amorphous InGaZnO4, O atom (bonded to 3 In and 1 Zn; 2.53 Å from the defect) at an O vacancy holding one H (charge -1; as H on metal; the missing O was bonded to 3 In and 1 Zn; nearest metals Zn at 1.7 Å, In at 2.0 Å, In at 2.3 Å, In at 2.3 Å and Zn at 3.0 Å) by DFT (r2SCAN) (remark: not checked against measurements; a learned potential made the glass; it may ionize in a larger cell; metals trap two of the electrons, and in HSE06 such forms are almost never as stable as charge +1; without the cell's charged background, about 0.2 eV higher per unit of positive charge; with the core hole its sign may differ) → initial-state O 1s binding-energy shift (relative to its element's mean in the defect-free film) 0.14 eV, initial-state O 1s binding-energy shift (relative to the same atom without the defect) 0.05 eV
α-quartz SiO2(0001) with a geminal silanol surface concentration of 9.7 × 10¹⁴ cm⁻², surface O atom (bonded to Si, and to Zr of the adsorbate; accepting an H bond from O; 0.3 Å above the adsorbate-free surface's top heavy atom) beside reacted Zr(NEtMe)4 (turned into C12H33N4Zr (with H from the slab, on O)), adsorbed at a surface density of 0.70 × 10¹⁴ per cm² by r2SCAN ΔSCF on r2SCAN+rVV10 geometries (remark: its lab check passed, but had no case like this; other products may be lower) → core-level O 1s binding energy (from the vacuum level of the adsorbate-free surface, calibrated to one measured line) 536.07 eV, core-level O 1s binding-energy shift (relative to the substrate's own line) -1.94 eV, initial-state part of the O 1s shift (relative to the substrate's own line) -1.21 eV, final-state (screening) part of the O 1s shift (relative to the substrate's own line) -0.73 eV
the fcc Ir(111) / 4 atomic planes of bcc Mo(110) / fcc Ir(111) junction, listed from the bottom up, matched at 15:14:15 surface cells, strained by up to 1.4%, each crystal's close-packed rows turned from the last one's by 11° then 11°, the two leads aligned by DFT (r2SCAN) (remark: this method missed its lab check; an idealized interface) → work of adhesion (between the Mo and the upper Ir) 5.16 J/m²
Ir deposition on the Ir(111) substrate by thermal ALD with Ir(acetylacetonate)(CO)2, O3 and H2 dosed in that order, doses: 10 Pa for 2 s then 100 Pa for 10 s then 100 Pa for 10 s, with 5 s purges, acac: acetylacetonate by a mean-field microkinetic model on rev-vdW-DF2 (worse than guessing on published processes) (remark: this model missed its lab check; the model has no sink for the precursor's carbon, so any that stays limits growth; rests on which adsorbates are assumed to crowd each other; the precursor may go on decomposing, so the real window may end far lower; the film may be impure) → lowest temperature of the ALD window (scanned from 50 to 400 °C) 125 °C